compound; symmetry; system; functional; remark; net p spin on the atom (in its PAW sphere) [electrons]
alpha-Al2O3; -; aluminum monovacancy, charge 0, spin 3/2, about C3 symmetry, nucleus: O with 4 Al at 1.86 to 2.08 Å, 2.29 Å from the atom with the most spin, mean of 3 alike; HSE06; the ground state is unsure; 0.125
rutile TiO2; P42/mnm, No. 136; substitutional iron on the titanium site, charge +1, spin 3/2, about C2v symmetry, nucleus: O with 1 Fe at 1.77 Å and 2 Ti at 2.11 Å, 1.77 Å from the atom with the most spin; HSE06; "this charge is never the stable one; the ground state is unsure"; 0.020
ferroelectric orthorhombic HfO2; -; substitutional aluminum on the hafnium site, charge 0, spin 1/2, about C1 symmetry, nucleus: O with 1 Al at 1.98 Å and 2 Hf at 2.04 to 2.15 Å, 2.45 Å from the atom with the most spin; HSE06; "a lower, rearranged state exists; the electron may be partly the host's own"; 0.092
α-quartz SiO2; P3221, No. 154; complex of substitutional nitrogen on the oxygen site and substitutional aluminum on the silicon site, charge 0, spin 1, about C1 symmetry, nucleus: O with 2 Si at 1.59 to 1.62 Å, 2.68 Å from the atom with the most spin; HSE06; -; 0.031
beta-Si3N4; -; complex of an oxygen interstitial and an oxygen interstitial, charge -1, spin 1/2, about C1 symmetry, nucleus: N with 3 Si at 1.68 to 1.73 Å, 2.39 Å from the atom with the most spin; HSE06; -; 0.046
monoclinic ZrO2; -; oxygen self-interstitial, charge -1, spin 1/2, about C1 symmetry, nucleus: O with 1 O at 2.04 Å and 3 Zr at 2.10 to 2.21 Å, 2.04 Å from the atom with the most spin; HSE06; this charge is never the stable one; 0.336
monoclinic Ga2O3; -; complex of substitutional nitrogen on the oxygen site and substitutional nitrogen on the oxygen site, charge -1, spin 1/2, on the O site with 3 Ga at a mean 1.87 Å and the O site with 3 Ga at a mean 1.87 Å, about C2h symmetry, nucleus: N with 3 Ga at 1.85 to 1.90 Å, part of the defect and with the most spin, mean of 2 alike; HSE06; this charge is never the stable one; 0.333
ZnGaInO4; P2/m, No. 10; substitutional platinum on the gallium site, Ga and Zn ordered in rows, charge +2, spin 1/2, about C1 symmetry, nucleus: O with 1 Pt at 1.85 Å and 2 Zn at 2.10 to 2.13 Å, 1.85 Å from the atom with the most spin; HSE06; -; 0.155
ZrHfO4; Pc, No. 7; substitutional carbon on the oxygen site, polar orthorhombic phase, Hf and Zr in alternate (001) planes, charge +1, spin 1/2, on the O site with 2 Hf and 2 Zr at a mean 2.19 Å, about C1 symmetry, nucleus: O with 2 Zr at 2.04 to 2.18 Å and 1 Hf at 2.10 Å, 2.72 Å from the atom with the most spin; HSE06; this charge is never the stable one; 0.022
wurtzite ZnO; P63mc; Au on Zn's site, charge 0, spin 1/2, about Cs symmetry, nucleus: O with 3 Zn at 1.94 to 2.02 Å and 1 Au at 2.04 Å, 2.04 Å from the atom with the most spin, mean of 2 alike; HSE06; -; 0.073
GaN; -; gallium self-interstitial, charge +2, spin 1/2, about C3v symmetry, nucleus: N with 4 Ga at 1.94 to 1.95 Å, 4.91 Å from the atom with the most spin, mean of 3 alike; HSE06; -; 0.005